gas-phase reaction HfCpCl3 → HfCpCl2 + Cl
functional: a collision-limit estimate on r2SCAN-D4//PBE0-D3(BJ)
remark: not checked against measurements
maximum possible log10 k∞ at 200 °C, k∞ in s⁻¹: -37.0
maximum possible log10 k∞ at 300 °C, k∞ in s⁻¹: -27.6
maximum possible log10 k∞ at 400 °C, k∞ in s⁻¹: -21.1